DFT results

With r²SCAN, we obtain for Hf incorporated on the Ti sublattice (Hf_{Ti}) in a sheet of CdTiCl6 (site fraction 1/4) a conduction band minimum below the vacuum level of 5.75 eV. Calculations on a neutral Cl antisite on the Mo site (Cl_{Mo}) (site 2 of 6) in Li2Mo6P3Cl3 (space group Pm) (28-atom cell, μi = μi(pure element)) with PBEsol (remark: doubtful: it includes the strain energy of another functional's geometry) yield an energy of formation of 1.50 eV. With PBE, we obtain for WV3O8 (space group Pmmm) a volume of 10.5 A^3/atom. Calculations on the (11-20) surface of CuPt-ordered In2PAs (space group R3m) (8.5 Å film) with HSE06 yield an ionization potential of 5.44 eV. With PBE, we obtain for As incorporated on the Si sublattice (As_{Si}) (next to 6 Li, 1 Si and 3 Zn) in Li2ZnSi3 (space group Cm) (site fraction 1/12) a lattice parameter a of 7.095 Å, a b lattice parameter of 4.096 Å, a unit-cell edge length c of 6.538 Å, an average distance from the dopant site to its 10 nearest neighbors of 2.698 Å and a ΔV/V (per-atom volumes) of 1.114 %. Calculations on the (100) surface of Cd2SeTe (space group P4/nmm) (6.3 Å thick layer) with PBEsol (remark: doubtful) yield a density of states N(E) averaged over approximately EF ± 0.2 eV of 0.365 states/eV per atom. Calculations on YSc2InN4 (space group R-3m) with r²SCAN (remark: doubtful: it includes the strain energy of another functional's geometry) yield a ΔHf of -1.55 eV/atom. With PBE, we obtain for the (100) surface of Hf3Ge2 (space group P4/mbm) (14.2 Å thick layer) a density of states N(E) averaged over approximately EF ± 0.2 eV of 0.804 states/eV per atom. With r²SCAN, we obtain for the (11-20) surface of SnGe (space group R-3m) (8.8 Å thick hydrogen-passivated film) an ionization potential of 4.66 eV. With r²SCAN, we obtain for the (010) surface of HfTiC (space group Cmmm) (11.5 Å film) a density of states N(E) averaged over approximately EF ± 0.2 eV of 0.620 states/eV per atom. With PBEsol, we obtain for Mn2ZnAl (space group P4/mmm) a lowest Γ-point phonon frequency excluding acoustic modes (imaginary reported as negative) of 177.2 cm^-1. With LDA, we obtain for rutile IrO2 a density of states N(E) averaged over approximately EF ± 0.4 eV of 0.467 states/eV per atom.